Calculated properties

| Formula | Symmetry | Case | Theory | Remark | Result |
|---|---|---|---|---|---|
| Pd1 Si1 | #62 | freestanding NW (wire axis ∥ [001], D = 0.93 nm), 28 atoms/cell, cell formula Pd$_{14}$Si$_{14}$, 300 K, I ∥ wire axis | RPBE on rescaled r2SCAN geometries | not checked against measurements; partly reconstructed from the ideal cut | G$_{ball}$ (ΔE$_F$ = -0.2 eV) 1.87 G₀; G$_{ball}$ (ΔE$_F$ = -0.1 eV) 1.97 G₀; G$_{ball}$ (ΔE$_F$ = +0.1 eV) 2.03 G₀; G$_{ball}$ (ΔE$_F$ = +0.2 eV) 2.62 G₀ |
| amorphous Si$_2$N$_2$O with surface concentrations [NH$_2$] = 1.7 nm⁻², [OH] = 3.4 nm⁻² and [NH] = 3.4 nm⁻² | - | etch step (*N)(*O)2Si(NH2) + HF(g) + NH3(g) → (*N)(*O)SiF(NH2) + *OH + NH3(g) (HF breaking the Si-O back bond, with NH3 as the proton's relay), Si center, neighbors before reaction O (1.63 Å), O (1.64 Å), N (1.71 Å) and N (1.72 Å), scission of the 1.63 Å bond, 1.18 nm² cell | RPBE//r2SCAN+rVV10 | r2SCAN+rVV10 missed its lab check on barriers; a higher saddle may lie on the way; its edge-sharing tetrahedra may be unusually reactive; one patch of a glass that a learned potential made; one site of one small amorphous model; the saddle covers only a later part of the step; the surface is metastable, as it has a lower form | energy of the transition state with respect to the infinitely separated reactants 0.52 eV |
| bixbyite Y$_2$O$_3$ | - | interstitial H ($\mathrm{H_{i}}$), spin magnetic moments of 1 and 0 μB in charge states 0 and -1, respectively, metastable in charge state 0 | r2SCAN | one charge is never the lowest (negative U); from an extrapolated curve; such values missed their lab check | lattice relaxation energy in charge state 0, starting from the relaxed structure of charge state -1 1.05 eV; S (q = 0, from the q = -1 geometry) 30 |
| amorphous multicomponent oxide with In, Ga and Zn cations in a mole ratio of 10:1:1 | - | O atom (bonded to 3 In and 1 Zn; 3.96 Å from the defect) at an O vacancy with one H 2.1 Å away (charge -1; as H on metal; the missing O was bonded to 3 In and 1 Zn; the metals nearest to the vacant site are In at 1.6 Å, In at 1.8 Å, Zn at 2.4 Å, In at 2.8 Å and In at 3.5 Å) | r2SCAN | such values missed their lab check; a learned potential made the glass; it may ionize in a larger cell; metals trap two of the electrons, and in HSE06 such forms are almost never as stable as charge +1; the sign means little, as η is near 1 | electric quadrupole coupling constant C_Q of the O-17 nucleus -1.53 MHz; asymmetry η$_Q$ of the quadrupole coupling tensor 0.93 |